compound	space group	system	functional	result
Si3C	P-3m1	+3% uniaxial strain along [11-20]	MEAM (force field)	energy relative to the unstrained cell 7.845 meV/atom; uniaxial stress, positive in tension 5.601 GPa
Cd2ZnTe3	P3m1	(0001) biaxial strain, ε = +1%	AM05	energy relative to the unstrained cell 1.462 meV/atom; mean in-plane stress, positive in tension 0.737 GPa
Rb2KInBr4	P2/m	uniaxial [001] strain of +2%	DFT-r2SCAN	lattice constant a 8.192 Å; lattice constant b 4.772 Å; lattice constant c 8.485 Å; density 3.421 g/cm³; mean distance to the nearest neighbour 3.364 Å; shortest distance from In to its first shell of neighbours 3.351 Å
Cd4BrCl7	Pm	-	HSE06+D3(BJ)	mean electron mass 0.35 electron masses